compound & symmetry & case & measured & functional & remark & result \\
\hline
ordered InP$_{0.5}$Sb$_{0.5}$ & P3m1 & - & - & PET-MAD-S 1.6 (machine-learned potential) & - & heat of formation -0.24 eV per atom \\
LaCu2BiO2S2 & P4mm & - & - & r²SCAN & - & cell volume per atom 16.5 Å3/atom \\
YAg$_2$Al & Fm$\bar{3}$m & - & - & r²SCAN & - & resistivity ρ at 300 K 26.8 μΩ·cm \\
anti-K2NiF4-type Ca$_4$Bi$_2$O & - & +2.25% shear strain between [001] and [110] & - & r²SCAN & - & strain energy per atom 1.193 meV atom⁻¹; shear stress σ$_s$ 0.643 GPa \\
rocksalt GeSe & Fm$\bar{3}$m & - & a = 5.73 Å (high-temperature cubic B1); GeSe (orthorhombic, Pnma): density 5.6 g/cm³ (298 K) & GGA-PBEsol & - & ρ$_{calc}$ 5.845 g/cm³; average nearest-neighbor distance ⟨d$_{NN}$⟩ 2.782 angstrom; lattice constant a 5.564 angstrom; average Se-site bond length (3 nearest neighbors) 2.782 angstrom \\
RhNiSb & P4/nmm & - & - & r²SCAN & - & e-ph resistivity at 300 K (I ∥ ab) 11.98 μΩ·cm; c-axis resistivity due to electron-phonon scattering at 300 K 15.57 μΩ·cm; e-ph coupling constant 0.110; 300 K electron mean free path 24.59 nm \\
Li$_4$CuNBr$_2$ & Immm & - & - & HSE & - & heat of formation -1.01 eV per atom \\
ordered PtS$_{0.5}$SeTe$_{0.5}$ & P3m1 & - & - & r²SCAN & doubtful: it includes the strain energy of another functional's geometry & heat of formation -0.40 eV per atom \\